Calculated properties

1. Ta₂PdO₆ (space group P4₂/mnm, #136): r2SCAN calculated electronic band gap 1.54 eV
2. Na2PtP (space group Cmcm): r2SCAN average volume per atom 20.1 A^3/atom
3. PtK₂As₂ (space group Cmmm, #65): a learned potential, which relaxed it where DFT didn't volume of the structure optimised with an ML potential alone 27.19 A^3/atom, MLFF formation energy at the MLFF-optimized geometry -0.421 eV/atom, energy above hull after MLIP-only relaxation 101 meV/atom
4. CuKBr₂Cl (space group I4/mcm, #140): r2SCAN+rVV10 (remark: the magnetic order is undecided) largest local moment 0.25 μ_B, magnetization 0.00 T, Fermi-level spin polarization magnitude 0.0 %, FM stabilisation energy against the most favourable competing order -2.2 meV per magnetic atom
5. AlZnY (space group P6₃/mmc, #194): r2SCAN density 4.86 g/cm3, signed distance to the hull of all other phases (positive above) 6 meV/atom, energy of cohesion 3.57 eV/atom, density of states at the Fermi energy 0.57 per eV per atom
6. KZn4As3 (space group R-3m): r2SCAN+rVV10 density 5.09 g/cm3, energy of cohesion 2.47 eV/atom
7. LuPbKF₆ (space group P31c, #159): PBE density 6.82 g/cm3, signed distance to the hull of all other phases (positive above) 49 meV/atom, energy of cohesion 4.83 eV/atom
8. PbSrTe₂ (space group R3̄m, #166): HSE06 calculated smallest direct band-gap energy Eg,dir 2.13 eV
9. K2Nb2MoO9 (space group P-1): r2SCAN E_f -2.55 eV/atom
10. BeIr₅Mg₂B₂ (space group P4/mbm, #127): PBE average volume per atom 12.4 A^3/atom
11. HfTi2B6 (space group P6/mmm): PBEsol, Reuss's bound at 300 K Reuss lower bound on the bulk modulus at T = 300 K from GGA-PBEsol 252 GPa
12. ilmenite-type CuVO3 (space group R-3), gap: HSE06, wavelength: 589, thickness: 500: r2SCAN calculated Kane parameter Ep for the transition across the lowest direct bandgap 0.07 eV
13. ThBa₂RbAs₃ (space group Cc, #9): r2SCAN+rVV10 E_f -1.20 eV/atom
14. NiSrSi₂O₆ (space group C2/c, #15): r2SCAN+U calculated electronic band gap 4.50 eV
15. YNi2Br6 (space group P-31m): r2SCAN+rVV10 (remark: the magnetic order is undecided) net magnetic moment μ 0.33 μ_B/atom
16. Co₃Li₂F₁₂ (space group P1, #1): r2SCAN+U (remark: the magnetic order is undecided) largest local moment 3.35 μ_B, magnetization 0.00 T, FM stabilisation energy against the most favourable competing order -86 meV per magnetic atom
17. pyrochlore Y2Hf2O7 (space group Fd-3m): r2SCAN average volume per atom 13.0 A^3/atom
18. Dion–Jacobson layered perovskite rubidium calcium tantalate: r2SCAN+rVV10 E_f -3.18 eV/atom
19. RhSbTe3 (space group Pnma): PBE E_f -0.26 eV/atom
20. Cr2TiO6 (space group P42/mnm): PBE net magnetic moment μ 0.44 μ_B/atom
21. NiCu₂O₃ (space group C2/c, #15): r2SCAN calculated smallest direct band-gap energy Eg,dir 0.83 eV
22. ZnMgC (space group F4̄3m, #216): AFQMC on cohesion (against r2SCAN) ΔE_coh (AFQMC − DFT) -0.12 eV/atom
23. V₂NaCl₆ (space group R3, #146): r2SCAN+U largest local moment 2.44 μ_B, magnetization 0.29 T, FM stabilisation energy against the most favourable competing order 7 meV per magnetic atom
24. Li5Mn3F12 (space group P1): r2SCAN+U largest local moment 4.20 μ_B, magnetization 0.00 T, FM stabilisation energy against the most favourable competing order -4 meV per magnetic atom